DFT results

ZnBeWMoN4 (R3m, no. 160) / derived from r2SCAN and from AFQMC on cohesion (with the RPA's size correction) / cohesive energy density (CED) by auxiliary-field QMC 0.581 eV/Å³
lithium borocarbide (P63/mmc, no. 194) / derived from r2SCAN and from AFQMC on cohesion (with the RPA's size correction) / cohesive energy density (CED) by auxiliary-field QMC 0.724 eV/Å³